First-principles data

r²SCAN with HSE06 band edges run on gallium orthoniobate (GaNbO4) [C2/m, monoclinic], H in an interstitial position, growth conditions most conducive to defect formation (remark: further charges may be stable) finished: formation energy with the Fermi level at midgap = 0.10 eV